Within HSE06, Pb2Rb2S3 (C2/c) is found to have a computed bandgap energy of 2.54 eV.